PBEsol gives a neutral Mg vacancy in MgZn2Te3 [Pmm2] (24-atom cell) (remark: doubtful: the moment doesn't fit the electron count, so bands are partly filled on this k-mesh) a theoretical width of the largest electronic gap close to E$_F$ of 1.028 eV and a theoretical HOMO-LUMO energy gap ΔE$_{HL}$ of 0.000 eV.
PBEsol predicts that a neutral missing P atom ($\mathrm{v_{P}}$) in Ga$_2$Al$_2$SbPAs$_2$ [#42] (32-atom cell, from the pure elements) (remark: doubtful) has an energy of formation of 3.21 eV.